First-principles data

| Crystal | Space group | System | Functional | Remark | Result |
|---|---|---|---|---|---|
| amorphous TiO$_{2}$ slab with a surface OH density of 4.1 nm⁻² after a single ligand exchange between Ru(EtCp)2 and O-H* giving O-Ru(EtCp)* and HEtCp | - | reaction Ru(EtCp)* + H2 → RuH(EtCp)* + H* (with that H on an atom that held the fragment), 1.46 nm² supercell | optB88-vdW//r2SCAN+rVV10 | not checked against measurements; one patch of a glass that a learned potential made | transition-state energy (relative to the separated reactants) 0.38 eV; reaction energy (from the separated reactants to the adsorbed products) -0.54 eV |
| H⁻ production by DEA to gas-phase CF3OCHF2 with CF3OCF2 as the neutral fragment | - | parent molecule: difluoromethyl trifluoromethyl ether | B2GP-PLYP-D3(BJ)//ωB97X-D3(BJ) | not checked against measurements | thermochemical threshold energy at 0 K 3.84 eV |
| diamond cubic Si | Fd-3m | Sb on Si's site next to interstitial C, charge +1, Cs symmetry, local vibrational mode: the highest of 3 | DFT-r2SCAN | - | share of the mode's kinetic energy (on the defect's C) 0.81; share of the mode's kinetic energy (on a Si 1.77 Å from the defect's C) 0.11; share of the mode's kinetic energy (on a Si 1.81 Å from the defect's C) 0.05; share of the mode's kinetic energy (on a Si 1.73 Å from the defect's C) 0.03; angle of the motion from a ⟨111⟩ direction (for the defect's C) 11 degrees |
| unsupported 6-cation-layer (010) slab cleaved from ferroelectric o-HfO$_{2}$ (Pca21) | - | polar axis along c, 2 HCl adsorbed on each surface per 26 Å² cell | PBEsol on r2SCAN+rVV10 geometries | not checked against measurements | surface energy (mean of both faces, relative to the crystal and free HCl at 0 K) -0.27 J/m2; energy relative to the bulk monoclinic (P21/c) phase and free HCl at 0 K -12.8 meV per cation; energy of the crystal that it was cut from relative to the bulk monoclinic (P21/c) phase 60.0 meV per cation; energy change from the bare film (per HCl taken up, negative if favorable) -1.792 eV |